Q: What does r²SCAN+U+rVV10 and HSE06 give for WVSe<sub>2</sub>S<sub>2</sub> (P-6m2)?
A: The single-crystal elastic constant C11 is 189 GPa, the single-crystal elastic constant C12 is 58.8 GPa, the single-crystal elastic constant C13 is 9.2 GPa, the single-crystal elastic constant C33 is 46.3 GPa and the single-crystal elastic constant C44 is 13.0 GPa.

Q: What does HSE06+SOC give for electron carriers in AlIn<sub>3</sub>Cu<sub>4</sub>Se<sub>8</sub> (P1)?
A: The max. power factor/τ (T = 300 K) is 1.3 ×10¹⁰ W/(m K² s), the max. power factor/τ (T = 600 K) is 3.4 ×10¹⁰ W/(m K² s) and the max. power factor/τ (T = 900 K) is 6.2 ×10¹⁰ W/(m K² s).

Q: What does r²SCAN+SOC give for hole carriers in MoBa<sub>3</sub>O<sub>6</sub> (R-3) (remark: The holes are so heavy that they may hop rather than move in bands, which the calculation assumes)?
A: The thermoelectric power (TEP) at 900 K with doping of 1e+18 per cubic centimetre is 880 uV/K, the thermoelectric power (TEP) at 900 K with doping of 1e+19 per cubic centimetre is 681 uV/K, the thermoelectric power (TEP) at 900 K with doping of 1e+20 per cubic centimetre is 483 uV/K and the thermoelectric power (TEP) at 900 K with doping of 1e+21 per cubic centimetre is 285 uV/K.

Task: estimate the r²SCAN+rVV10 and r²SCAN result for AlHg<sub>2</sub>CuTe<sub>4</sub> (Pmn2<sub>1</sub>).
Answer: k²_max (thickness-shear mode) 0.4 %, maximum e<sub>31</sub>,f 0.18 C m⁻² and highest figure of merit for piezoelectric energy harvesting 0.2 GPa

Q: What does DFT (r2SCAN) give for Fe2GeS4 (Pnma)?
A: The max. phonon frequency is 425 cm^-1, the highest long-wavelength LO phonon frequency ω<sub>LO</sub> is 425 cm^-1, the average phonon frequency ⟨ω⟩ is 210 cm^-1, the equivalent Debye temperature for the first phonon frequency moment is 404 K, the maximum phonon gap is 44 cm^-1 and the energy of zero-point lattice vibrations is 39.1 meV per atom.

Task: estimate the r²SCAN+SOC result for electron carriers in SnGa<sub>2</sub>MgN<sub>4</sub> (I-42m).
Answer: thermoelectric power (TEP) at 600 K with doping of 1e+18 per cubic centimetre -354 uV/K, thermoelectric power (TEP) at 600 K with doping of 1e+19 per cubic centimetre -171 uV/K and thermoelectric power (TEP) at 600 K with doping of 1e+20 per cubic centimetre -54 uV/K

Q: What does HSE06+SOC give for hole carriers in W<sub>2</sub>NaK<sub>3</sub>O<sub>8</sub> (C2/c) (remark: The holes are so heavy that they may hop rather than move in bands, which the calculation assumes)?
A: The thermoelectric power (TEP) at 900 K with doping of 1e+18 per cubic centimetre is 893 uV/K, the thermoelectric power (TEP) at 900 K with doping of 1e+19 per cubic centimetre is 694 uV/K, the thermoelectric power (TEP) at 900 K with doping of 1e+20 per cubic centimetre is 496 uV/K and the thermoelectric power (TEP) at 900 K with doping of 1e+21 per cubic centimetre is 296 uV/K.

Task: estimate the r²SCAN+U result for V<sub>2</sub>MnO<sub>6</sub> (C2/c) (at 300 kelvin).
Answer: phonon frequency below which 50% of the heat is carried for a grain size of 100 nm 80 cm^-1 and phonon frequency below which 90% of the heat is carried for a grain size of 100 nm 576 cm^-1